Calculated properties

crystal & space group & theory & remark & enthalpy of formation [eV/atom] \\
\hline
CrHf3Mo2N6 & P3m1 & SevenNet-0 (machine-learned potential) & not the ground state & -0.95 \\
Ca2Ni9O13 & C2/m & PBE+U & - & -1.47 \\